Computed values

one-shot HSE06 on r²SCAN+rVV10 orbitals and geometries gives a substrate-free HfO₂ film 8 cation layers thick, cut parallel to the (1̄01) plane of the monoclinic P21/c crystal (under -1.5% biaxial strain, clean surfaces) (remark: not checked against measurements; the k-mesh can miss a band edge) a VBM depth below the mean vacuum level of the two faces of 7.41 eV, a mean electron affinity of the two faces of 1.88 eV and a calculated energy band gap (counting any surface states) of 5.53 eV.